| formula | case | method | remark | core-level O 1s binding-energy shift (relative to its element's mean in the defect-free film) [eV] |
|---|---|---|---|---|
| amorphous InGaZnO4 of low density (4.75 g/cm³) | O atom (of a hydroxyl; neighbours Ga at 1.92 Å (which has 4 O), In at 2.15 Å (5 O); H at 0.973 Å; 0.97 Å from the defect) at interstitial H (charge +1; as a hydroxyl; nearest metals Ga at 2.6 Å, In at 2.8 Å, Ga at 2.9 Å, Zn at 3.0 Å and Zn at 3.4 Å) | HSE06 ΔSCF on r2SCAN geometries | a learned potential made the glass; without the cell's charged background, about 0.2 eV higher per unit of positive charge | 2.01 |